First-principles data

Ta3ZnC2 [P63/mmc], Ti substituting for Ta (6-fold site), 1 in 24
functional: r2SCAN
electronic DOS in a window of about ±0.4 eV centered on the Fermi energy: 0.366 states/eV per atom

Pb2PtCaO6 [Cmmm], neutral point defect V_Pb, 30-atom simulation cell
functional: HSE06
electronic DOS in a window of about ±0.4 eV centered on the Fermi energy: 0.267 states/eV per atom

Ni2RuSc5 [I4/mcm], neutral point defect N_i, 32-atom simulation cell
functional: vdW-DF3-opt1
electronic DOS in a window of about ±0.4 eV centered on the Fermi energy: 0.900 states/eV per atom

Zr5Ge3N [P6_3/mcm], point defect Hf_Zr (8-fold site), doped with 10% hafnium
functional: LDA
electronic DOS in a window of about ±0.4 eV centered on the Fermi energy: 0.470 states/eV per atom

Sr2Pd3ZnSi4 [C222], Ni substituting for Pd (4-fold site), 1 in 9
functional: r2SCAN
electronic DOS in a window of about ±0.4 eV centered on the Fermi energy: 0.392 states/eV per atom

AlRu2Sc8 [Cm]
functional: rev-vdW-DF2
electronic DOS in a window of about ±0.4 eV centered on the Fermi energy: 0.887 states/eV per atom

CoMn2Ge [F-43m], point defect Nb_Ge, site fraction 1/8
functional: r2SCAN
electronic DOS in a window of about ±0.4 eV centered on the Fermi energy: 0.540 states/eV per atom
spin polarization near the Fermi level: -34.54 %
net spin magnetisation per cell: 66.49 μ_B
largest local spin magnetic moment μ_spin: 3.786 μ_B

Ba2YMoO6 [Fm-3m], Sn substituting for Mo, 1 in 4
functional: HSE06
electronic DOS in a window of about ±0.4 eV centered on the Fermi energy: 0.185 states/eV per atom

MgSc3Ni2 [P4/mmm], Ca substituting for Mg, 25% Ca
functional: HSE06
electronic DOS in a window of about ±0.4 eV centered on the Fermi energy: 0.564 states/eV per atom

BiCu3S4 [P-43m]
functional: PBEsol
electronic DOS in a window of about ±0.4 eV centered on the Fermi energy: 0.582 states/eV per atom

FeMnCaSi2 [I-4m2], point defect Al_Fe, site fraction 1/5
functional: PBEsol
electronic DOS in a window of about ±0.4 eV centered on the Fermi energy: 0.635 states/eV per atom
spin polarization near the Fermi level: -18.57 %
net spin magnetisation per cell: 13.77 μ_B
largest local spin magnetic moment μ_spin: 2.100 μ_B

Pt5Se7STe2 [P-1], widely separated impurity pair
functional: HSE06+D3(BJ)
electronic DOS in a window of about ±0.4 eV centered on the Fermi energy: 0.159 states/eV per atom

AlSr [Cmcm], neutral point defect V_Sr, 32-atom simulation cell
functional: PBEsol
electronic DOS in a window of about ±0.4 eV centered on the Fermi energy: 0.735 states/eV per atom

La2Rh3PdGa4 [C222]
functional: mBEEF
electronic DOS in a window of about ±0.4 eV centered on the Fermi energy: 0.595 states/eV per atom

CaIr2Si [I41/amd]
functional: r2SCAN+SOC
electronic DOS in a window of about ±0.4 eV centered on the Fermi energy: 0.441 states/eV per atom

Mo5B3 [Fmmm], S substituting for B (10-fold site), 1 in 12
functional: HSE06
electronic DOS in a window of about ±0.4 eV centered on the Fermi energy: 0.439 states/eV per atom

BiAgLa2 [P4/mmm], neutral point defect V_Bi, 32-atom simulation cell
functional: PBEsol
electronic DOS in a window of about ±0.4 eV centered on the Fermi energy: 0.982 states/eV per atom

RuZr4 [I4/m], neutral point defect V_Ru, 25-atom simulation cell
functional: N12
electronic DOS in a window of about ±0.4 eV centered on the Fermi energy: 1.154 states/eV per atom

Ni2YCaAs2 [P6_3/mmc], point defect Cu_Ni, site fraction 1/12
functional: PBEsol
electronic DOS in a window of about ±0.4 eV centered on the Fermi energy: 0.522 states/eV per atom

Sc4NS [C2/m], point defect Br_S, site fraction 1/6
functional: r2SCAN+SOC
electronic DOS in a window of about ±0.4 eV centered on the Fermi energy: 0.646 states/eV per atom

SnSi6C4Ge3 [Cm], neutral point defect V_C (site 2 of 4), 42-atom simulation cell
functional: GFN1-xTB (tight binding)
electronic DOS in a window of about ±0.4 eV centered on the Fermi energy: 0.159 states/eV per atom

W2Ir2ZrHf [Imm2]
functional: HSE12s
electronic DOS in a window of about ±0.4 eV centered on the Fermi energy: 0.621 states/eV per atom

MgYPd2 [P4/mmm], neutral Mg vacancy, 32-atom cell
functional: r2SCAN
electronic DOS in a window of about ±0.4 eV centered on the Fermi energy: 0.392 states/eV per atom

Al11Ti5 [P4mm], neutral point defect Ti_Al (site 1 of 7), 32-atom simulation cell
functional: optB88-vdW
electronic DOS in a window of about ±0.4 eV centered on the Fermi energy: 0.537 states/eV per atom

TaW2SnS8 [Imm2], neutral F interstitial, 24-atom cell
functional: rVV10
remark: doubtful: the cells may differ in a second way, such as a distortion that only some of them made, so their differences needn't come from the stated change
electronic DOS in a window of about ±0.4 eV centered on the Fermi energy: 0.134 states/eV per atom

TlHf2C MAX phase, point defect In_Tl, site fraction 1/8
functional: rMS-RPBEl
electronic DOS in a window of about ±0.4 eV centered on the Fermi energy: 0.255 states/eV per atom

W7MoN8 [P2]
functional: optB88-vdW
electronic DOS in a window of about ±0.4 eV centered on the Fermi energy: 0.522 states/eV per atom

CuAgYCa [F-43m]
functional: r2SCAN+rVV10+SOC
electronic DOS in a window of about ±0.4 eV centered on the Fermi energy: 0.661 states/eV per atom

Cu7Cr [Fm-3m], point defect Li_Cu (next to 2 Cr and 10 Cu), site fraction 1/28
functional: r2SCAN
electronic DOS in a window of about ±0.4 eV centered on the Fermi energy: 0.319 states/eV per atom
spin polarization near the Fermi level: -9.07 %
net spin magnetisation per cell: 16.91 μ_B
largest local spin magnetic moment μ_spin: 3.601 μ_B

Hf4BN3 [Pm-3m], neutral point defect V_B, 32-atom simulation cell
functional: PBEsol
electronic DOS in a window of about ±0.4 eV centered on the Fermi energy: 0.280 states/eV per atom

Ni2IrSc4 [R-3m]
functional: r2SCAN+SOC
electronic DOS in a window of about ±0.4 eV centered on the Fermi energy: 0.532 states/eV per atom

Ta3AlB8 [P6/mmm]
functional: HSE06
electronic DOS in a window of about ±0.4 eV centered on the Fermi energy: 0.215 states/eV per atom